PBEsol, with the gap widened to HSE06's gives BiSbS₃ (Pnma) an electronic permittivity with the gap widened to HSE06's of 11.9 and a static permittivity with the gap widened to HSE06's of 70.1. PBEsol, with the gap widened to HSE06's predicts that SbAs (P2₁3) (carriers: electrons) has an electronic permittivity with the gap widened to HSE06's of 15.3 and a static permittivity with the gap widened to HSE06's of 16.0. PBEsol, with the gap widened to HSE06's predicts that Rb3Au2Br (I4/mmm) has an electronic permittivity with the gap widened to HSE06's of 3.2 and a static permittivity with the gap widened to HSE06's of 6.4. PBEsol, with the gap widened to HSE06's predicts that BeHgTe₂ (I4̄2d) (carriers: electrons) has an electronic permittivity with the gap widened to HSE06's of 9.5 and a static permittivity with the gap widened to HSE06's of 14.5. PBEsol, with the gap widened to HSE06's gives WBSe2S (P3m1) (carriers: holes) an electronic permittivity with the gap widened to HSE06's of 10.1 and a static permittivity with the gap widened to HSE06's of 10.3. PBEsol, with the gap widened to HSE06's gives MgBeSn2P4 (I-4) an electronic permittivity with the gap widened to HSE06's of 9.0 and a static permittivity with the gap widened to HSE06's of 11.4. PBEsol, with the gap widened to HSE06's predicts that ordered In₀.₅Al₀.₅Sb (I4̄2d) (carriers: holes) has an electronic permittivity with the gap widened to HSE06's of 11.6 and a static permittivity with the gap widened to HSE06's of 13.3. PBEsol, with the gap widened to HSE06's gives 1T-SnS₂ (carriers: electrons) an electronic permittivity with the gap widened to HSE06's of 7.1 and a static permittivity with the gap widened to HSE06's of 13.7. PBEsol, with the gap widened to HSE06's gives 3R-MoS₂ (R3m) (carriers: holes) an electronic permittivity with the gap widened to HSE06's of 11.7 and a static permittivity with the gap widened to HSE06's of 11.9. PBEsol, with the gap widened to HSE06's predicts that MoWSe₂S₂ (P6̄m2) (carriers: electrons) has an electronic permittivity with the gap widened to HSE06's of 11.2 and a static permittivity with the gap widened to HSE06's of 11.5. PBEsol, with the gap widened to HSE06's predicts that ScAgSe₂ (P3̄m1) (carriers: holes) has an electronic permittivity with the gap widened to HSE06's of 10.1 and a static permittivity with the gap widened to HSE06's of 33.9. PBEsol, with the gap widened to HSE06's predicts that chalcopyrite In₀.₅Ga₀.₅P (I4̄2d) (carriers: holes) has an electronic permittivity with the gap widened to HSE06's of 9.1 and a static permittivity with the gap widened to HSE06's of 11.6.